DFT results

Formula & Symmetry & System & Method & Remark & Result \\
\hline
Bi & Pnma, orthorhombic & at 6 GPa & DFT (LDA) & doubtful & electronic DOS in a window of about ±0.2 eV centered on the Fermi energy 0.492 states/eV per atom; average Fermi velocity 11.46 10⁵ m/s \\
CoNiV$_2$P$_4$ & P$\bar{3}$m1, trigonal & - & vdW-DF3-opt2 & - & electronic DOS in a window of about ±0.2 eV centered on the Fermi energy 0.529 states/eV per atom \\
Zn$_3$SiO & Imma, orthorhombic & - & DFT-r2SCAN & - & electronic DOS in a window of about ±0.2 eV centered on the Fermi energy 0.150 states/eV per atom \\
TaPt$_2$Ni & I4/mmm, tetragonal & +3% uniaxial strain along [001] & DFT-r2SCAN & - & electronic DOS in a window of about ±0.2 eV centered on the Fermi energy 0.393 states/eV per atom; average Fermi velocity 5.262 10⁵ m/s; E(ε) − E(0) 10.25 meV atom⁻¹; σ$_{uniaxial}$ (tensile > 0) 7.773 GPa \\
Mg$_4$ZrAg$_5$ & P4/mmm, tetragonal & -0.5% biaxial strain in the (110) plane & vdW-DF3-opt1 & - & electronic DOS in a window of about ±0.2 eV centered on the Fermi energy 0.483 states/eV per atom \\
Sr$_2$Pd$_4$As$_3$Pb & P$\bar{4}$m2, tetragonal & -1.5% biaxial strain in the (110) plane & rSCAN & - & electronic DOS in a window of about ±0.2 eV centered on the Fermi energy 0.525 states/eV per atom \\
Ba2LaIrO6 & C2/m & - & N12 & - & electronic DOS in a window of about ±0.2 eV centered on the Fermi energy 0.388 states/eV per atom; near-E$_F$ spin polarization -95.62 %; maximum local spin moment 1.110 Bohr magnetons \\
SnSeTe & C2/m, monoclinic & -1% biaxial strain in the (100) plane & OFR2 & doubtful: the average over energy may be far from the value at the Fermi level itself, and can even change the other way & electronic DOS in a window of about ±0.2 eV centered on the Fermi energy 0.400 states/eV per atom \\
ZrNbSiGe & Pmmm, orthorhombic & +1% biaxial strain in the (100) plane, other dimensions held & DFT-PBEsol & - & electronic DOS in a window of about ±0.2 eV centered on the Fermi energy 0.577 states/eV per atom; average Fermi velocity 5.240 10⁵ m/s; E(ε) − E(0) 2.874 meV atom⁻¹; average in-plane normal stress (+ tensile, − compressive) 2.878 GPa \\
Mg$_3$Y$_2$Co$_2$ & C2/m, monoclinic & +4.5% biaxial strain in the (010) plane & vdW-DF-C09 & - & electronic DOS in a window of about ±0.2 eV centered on the Fermi energy 0.824 states/eV per atom \\
Cr2CoB2 & Immm & - & mBEEF & - & electronic DOS in a window of about ±0.2 eV centered on the Fermi energy 0.699 states/eV per atom \\
Ir$_7$Hg & Fm$\bar{3}$m, cubic & -1.5% biaxial strain in the (111) plane & DFT (LDA) & - & electronic DOS in a window of about ±0.2 eV centered on the Fermi energy 1.033 states/eV per atom \\
Hf2PtNiSi4 & Pm & - & DFT-PBEsol & - & electronic DOS in a window of about ±0.2 eV centered on the Fermi energy 0.285 states/eV per atom \\
Ni7GeAs2 & I4/mmm & - & MS-B86bl & - & electronic DOS in a window of about ±0.2 eV centered on the Fermi energy 0.359 states/eV per atom \\
HfNi$_5$As & P4/mmm, tetragonal & on the lattice of TiNi5As & DFT-HSE06 & - & electronic DOS in a window of about ±0.2 eV centered on the Fermi energy 0.278 states/eV per atom \\
Nd2Ru2Al2C & C2/m & - & HSE03 & - & electronic DOS in a window of about ±0.2 eV centered on the Fermi energy 0.449 states/eV per atom; near-E$_F$ spin polarization -1.44 %; maximum local spin moment 3.007 Bohr magnetons \\
Zr$_8$Cr & I4/mmm, tetragonal & - & DFT-r2SCAN & - & electronic DOS in a window of about ±0.2 eV centered on the Fermi energy 1.450 states/eV per atom \\
TaSbRh6 & P4/mmm & - & rMS-RPBEl & - & electronic DOS in a window of about ±0.2 eV centered on the Fermi energy 0.539 states/eV per atom \\
ZrPd2PtSi4 & Pm & - & DFT-PBEsol & - & electronic DOS in a window of about ±0.2 eV centered on the Fermi energy 0.387 states/eV per atom \\
Ti$_2$InN & R3m, rhombohedral & - & rSCAN & - & electronic DOS in a window of about ±0.2 eV centered on the Fermi energy 0.556 states/eV per atom; average Fermi velocity 2.840 10⁵ m/s \\
Ca$_2$Pd$_6$B & Fm$\bar{3}$m, cubic & - & DFT-PBEsol & - & electronic DOS in a window of about ±0.2 eV centered on the Fermi energy 0.202 states/eV per atom; shear modulus (VRH average) 53.06 GPa; E$_{Hill}$ 140.5 GPa; stiffness matrix element C11 191.2 GPa; stiffness matrix element C12 104.3 GPa; stiffness matrix element C44 60.64 GPa \\
Ti2Fe2RhPdAl2 & P-4m2 & - & DFT-PBEsol & - & electronic DOS in a window of about ±0.2 eV centered on the Fermi energy 0.495 states/eV per atom; near-E$_F$ spin polarization 1.71 %; maximum local spin moment 0.473 Bohr magnetons \\
NiCu3Al3 & R3m & - & AM05 & - & electronic DOS in a window of about ±0.2 eV centered on the Fermi energy 0.334 states/eV per atom \\
B19 TiPd & Pmma & +1% uniaxial strain along [001] & DFT-PBEsol & - & electronic DOS in a window of about ±0.2 eV centered on the Fermi energy 1.148 states/eV per atom; average Fermi velocity 2.996 10⁵ m/s; E(ε) − E(0) 0.739 meV atom⁻¹; σ$_{uniaxial}$ (tensile > 0) 1.840 GPa \\